DFT results

Task: estimate the r2SCAN+rVV10 result for a surface O atom (bonded to Pt, and to Ru of the adsorbate; 0.9 Å above the adsorbate-free surface's top heavy atom) beside the adsorbed product of the step RuCp2 → Ru(C5H5)* + C5H5* on 0.25 ML O(fcc)/Pt(111)-(2×2) (adsorption density 0.94 nm⁻²) (remark: the program warned about the relaxation's electronic state; the product may have lower forms).
Answer: d_O-Pt 1.98 Å and r(O_surf–Ru_ads) 1.80 Å